Computed values

C in an interstitial position paired with an Al vacancy in zirconium trialuminide (Al$_{3}$Zr) (Pm-3m, cubic) was studied in RPBE + defect scattering theory (remark: not checked against measurements), where its residual resistivity per atomic percent in the dilute limit equals 12.7 μΩ cm per at.%.
Interstitial C next to a vacancy of Al in ZrAl (Cmcm) (in a hole beside the vacant site) was studied in PBEsol + defect scattering theory (remark: not checked against measurements), where its isotropic average of the dilute-limit defect resistivity per at.% equals 38.0 μΩ cm per at.%.
Within LAK + defect scattering theory, N in an interstitial position paired with an Al vacancy in CuAl (C2/m, monoclinic) (vacancy on the 4i Al site whose nearest neighbor is Cu at 2.43 Å, cell with β = 125°) (remark: not checked against measurements; less reliable, as a host atom has left its site; probably only metastable against splitting into two defects) is found to have an isotropic average of the dilute-limit defect resistivity per at.% of 25.1 μΩ cm per at.%.
O in an interstitial position paired with an Al vacancy in titanium trialuminide (Al$_{3}$Ti) (I4/mmm, tetragonal) (vacancy on the 2b Al site, in a hole beside the vacant site, D022 structure) was studied in LAK + defect scattering theory (remark: not checked against measurements), where its isotropic average of the dilute-limit defect resistivity per at.% equals 20.3 μΩ cm per at.%.